Li/Zr co-substituted wurtzite GaN with cation-site fractions of 2.08% Li and 4.17% Zr, fully relaxed, single Ga$_{45}$Zr$_{2}$LiN$_{48}$ SQS, single domain by r2SCAN (remark: the same calculation in r2SCAN+rVV10 missed its lab check) -> piezoelectric coefficient d$_{33}$ 3.4 pm/V, piezoelectric coefficient d$_{31}$ -1.6 pm/V, piezoelectric coefficient d$_{15}$ -3.1 pm/V, effective d33,f of a film clamped by its substrate, along c 2.49 pm/V
wurtzite Al0.75Sc0.25N with Zr on 18.8% of the cation sites and compensating vacancies on 6.25% of the cation sites, stress-free, one quasi-random Al24Sc12Zr9N48 cell, single domain by r2SCAN+rVV10 (remark: this method missed its lab check) -> piezoelectric coefficient d$_{33}$ 43.9 pm/V, piezoelectric coefficient d$_{31}$ -15.2 pm/V, piezoelectric coefficient d$_{15}$ -0.7 pm/V, effective d33,f of a film clamped by its substrate, along c 20.72 pm/V